Compound, Space group, Method, V/N [Å³ per atom]
In3 O8 Sc1 Zn2, R3̄m, DFT-LDA, 12